DFT results

| Compound | System | Theory | Remark | Result |
|---|---|---|---|---|
| clean (110)-oriented RuAl surface | surface Ru atom (bonded to H, 6 Al and 4 Ru, and to Si of the adsorbate; 0.1 Å above the adsorbate-free surface's top heavy atom) beside reacted SiH2 (split into SiH (on Ru) and H (on Ru)), surface coverage 1.00 nm⁻² | RPBE ΔSCF on r²SCAN+rVV10 geometries | its lab check passed, but had no case like this; other products may be lower | EB(Ru 3d5/2) − EB(substrate Ru 3d5/2) 0.36 eV |
| bare Cu(111) | C atom (bonded to 2 H, C and I) of intact adsorbed EtI, coverage 1.14 per nm² | r²SCAN ΔSCF on r²SCAN+rVV10 geometries | not checked against measurements | core-level C 1s binding-energy shift (relative to C bonded to 2 H, C and I in gaseous EtI, after adding the adsorbate-free surface's work function) -2.45 eV; initial-state part of the C 1s shift (relative to C bonded to 2 H, C and I in gaseous EtI, after adding the adsorbate-free surface's work function) 1.11 eV; final-state (screening) part of the C 1s shift (relative to C bonded to 2 H, C and I in gaseous EtI, after adding the adsorbate-free surface's work function) -3.56 eV |